DFT results

| Compound | Space group | Case | Theory | net Bader charge of one oxygen atom located 2.4 Å from the centre of the defect [e] | net Bader charge of one oxygen atom located 2.5 Å from the centre of the defect [e] | net Bader charge of one oxygen atom located 3.0 Å from the centre of the defect [e] | net Bader charge of one oxygen atom located 3.1 Å from the centre of the defect [e] | net Bader charge of one germanium atom located 3.3 Å from the centre of the defect [e] | net Bader charge of one germanium atom located 3.4 Å from the centre of the defect [e] |
|---|---|---|---|---|---|---|---|---|---|
| α-quartz germanium(IV) oxide | #152 | germanium vacancy (VGe), defect charge of -4 | r²SCAN | -1.24 | -1.23 | -1.24 | -1.23 | 2.42 | 2.42 |